Computed values

1. Ba$_{2}$CuO$_{3}$ [Immm], substitutional P impurity at the Cu site, P doping level: 20%: HSEsol (remark: doubtful: the average over energy may be far from the value at the Fermi level itself, and can even change the other way) N(E) within ~0.4 eV of E$_{F}$ 0.094 states/eV per atom
2. Sr2RhCoSi2 [P-4m2]: TASK N(E) within ~0.4 eV of E$_{F}$ 0.471 states/eV per atom
3. Al$_{6}$P$_{2}$As$_{3}$Sb [Pmm2], neutral As monovacancy (site 2 of 3), 24-atom supercell, referenced to the pure elements: PBEsol+D3(BJ) (remark: doubtful: it includes the strain energy of another functional's geometry) ΔE$_{f}$ 3.9 eV
4. W$_{3}$VS$_{4}$Se$_{4}$ [Cm]: HSE12s N(E) within ~0.4 eV of E$_{F}$ 0.201 states/eV per atom
5. V2Mo, (110) film, about 11 Å thick, with Si for the outermost V: GGA-PBEsol N(E) within ~0.2 eV of E$_{F}$ 0.763 states/eV per atom
6. 24R-SiC, substitutional Cu impurity at the Si site (site 5 of 8), Cu doping level: 12.5%: GGA-PBEsol (remark: doubtful) net spin magnetisation per cell 0.114 Bohr magnetons, largest local magnetic moment (spin contribution) 0.031 Bohr magnetons
7. YCrO$_{4}$F [C2/m]: LC-ωPBE computed largest spacing between adjacent energy levels near the Fermi level 9.378 eV, computed energy separation between the highest filled and lowest empty states 9.378 eV
8. MgCd2HgSe4 [I-42m]: GGA-PBEsol bulk modulus B$_{0}$ 51 GPa
9. (100)-oriented LaHf$_{2}$Ir$_{2}$ surface [I4/mmm], 6.7 Å thick layer: vdW-DF (remark: doubtful: it includes the strain energy of another functional's geometry) specific surface energy 1.8 J m-2
10. Pd$_{3}$V$_{2}$S$_{8}$ [P$\bar{3}$m1]: PET-MAD-S 1.6+D3(BJ) (machine-learned potential) (remark: doubtful: it relaxed to a cell whose proportions differ from the given one's by over 8%) bulk modulus B$_{0}$ 29 GPa
11. (101)-oriented TaPd surface [P4/mmm], 11.5 Å thick layer: DFT-LDA electron work function 5.0 eV
12. Zr$_{3}$InC [Pm$\bar{3}$m]: r²SCAN cell parameter a 4.567 Å